Computed values

Compound; Space group; System; Theory; Result
hcp Ru; -; (10-10) face, 11.8 Å film; PBE; density of states N(E) averaged over approximately EF ± 0.2 eV 1.209 states/eV per atom
monoclinic Pb5S4Se; C2/m; neutral S interstitial (S_i), 30-atom cell; PBEsol; maximum host-atom displacement Δr_max 1.011 Å
trigonal NbTaVC3; P3m1; neutral Ta antisite on the Nb site (Ta_Nb), 24-atom cell; PBEsol; density of states N(E) averaged over approximately EF ± 0.4 eV 0.390 states/eV per atom
AgTlSe; Pnma; (010) surface, 6.9 Å film; PBE0@PBE; ionisation energy 5.76 eV
ScBiAl2O6; R3; -; PBEsol; "elastic stiffness constant C33 244.1 GPa; elastic stiffness constant C44 89.50 GPa; Poisson's ratio (Voigt–Reuss–Hill average) 0.261; polycrystalline longitudinal elastic wave velocity vl 6.781 km s⁻¹; vt (polycrystal) 3.858 km s⁻¹; θD^el 585.4 K"
HfSn2S6; C2/m; sheet, 2 layers; GLLB-SC; theoretical energy gap 2.02 eV
trigonal Al2PAs; P3m1; neutral Al vacancy (V_Al) (next to 1 As and 3 P), 36-atom cell; PBEsol; "average outward displacement of the defect's nearest neighbors -0.118 Å; maximum host-atom displacement Δr_max 0.357 Å"
rhombohedral AlLiS2; R3m; (11-20) face, 5.7 Å film; PBE+D4; EA 4.05 eV